DFT results

Compound	Symmetry	Functional	Result
AgZn14Ga	Amm2	r2SCAN	shortest Zn–Zn bond length 2.61 Å; minimum Ag–Ga interatomic distance 2.62 Å; minimum Zn–Ga interatomic distance 2.62 Å
In2Rh3O8	C2/m	r2SCAN	C44 46.4 GPa; C55 47.4 GPa; C66 34.0 GPa; C15 2.5 GPa; C25 -5.3 GPa; C35 -14.9 GPa
TaCu	Pmmn	r2SCAN	average volume per atom 15.0 Å³ per atom
C12H16MgO8	P21/c	r2SCAN	r2SCAN band gap without spin-orbit coupling 3.78 eV
Y2HfCo	Pnma	r2SCAN	average volume per atom 23.6 Å³ per atom
Y8ZnTe4S3	R-3m	r²SCAN+rVV10	formation enthalpy -1.70 eV per atom
Nb3Fe4B7	Cmcm	r2SCAN	Nb 4d orbital occupancy per atom 4.1; Nb 4d-band center vs. E_F (occupied states) -3.66 eV; Fe 3d orbital occupancy per atom 6.8; Fe 3d-band center vs. E_F (occupied states) -2.75 eV; B 2p orbital occupancy per atom 2.6; B 2p-band center vs. E_F (occupied states) -5.06 eV
Ti4SnC2P	P-6m2	r2SCAN	CIE 1976 lightness 75; CIE 1976 a* coordinate 3; b* value 4; chroma in the CIE L*a*b* colour space 5
Sr3LaPt8	R3m	r2SCAN	C11 213 GPa; C12 99.9 GPa; C13 93.2 GPa; C33 222 GPa; C44 49.3 GPa; C14 -9.8 GPa
CaLaZn4	Immm	r2SCAN	shortest Zn–Zn bond length 2.56 Å; minimum Ca–Zn interatomic distance 3.18 Å; minimum La–Zn interatomic distance 3.22 Å
Ga8Al	I4/mmm	r2SCAN	Bader partial charge averaged over Ga sites -0.07 e; Bader partial charge averaged over Al sites 0.52 e
CeTiF6	Immm	r²SCAN+U shifted to the HSE06 gap	n_a(589 nm) 1.44; index of refraction along b at a wavelength of 589 nm 1.44; refractive index for 589 nm light polarised parallel to the c-axis 1.45
Mn5Co6Si	Immm	r2SCAN	incompressibility 215 GPa
Na3BaYb2BiSb2	Amm2	r²SCAN+rVV10	CIE 1976 lightness 69; CIE 1976 a* coordinate 0.00; b* value -6; chroma in the CIE L*a*b* colour space 6
Y6RhIn2	P-62m	r2SCAN	⟨V_Bader⟩(Y) 20.8 Å³; ⟨V_Bader⟩(Rh) 39.5 Å³; ⟨V_Bader⟩(In) 43.9 Å³
NdCo9Si4	I4/mcm	r2SCAN	density of states at the Fermi level 0.38 per eV per atom